DFT results

According to DD-PBE0 on HSE06 geometries, Mn on Ga's site in wurtzite GaN (space group P63mc) (charge +1, spin 3/2, about Cs symmetry, nucleus: Mn with 4 N at 1.87 to 1.91 Å, part of the defect and with the most spin) (remark: not checked against measurements) has a ⁵⁵Mn quadrupole coupling constant CQ of 72.8 MHz.

At the r2SCAN on HSE06 geometries level, Mn at a substitutional site in Ge (germanium) (at the measured lattice, charge -1, spin 2, about Cs symmetry, nucleus: Mn with 4 Ge at 2.46 to 2.50 Å, part of the defect and with the most spin) (remark: not checked against measurements) shows a ⁵⁵Mn quadrupole coupling constant CQ of 44.6 MHz.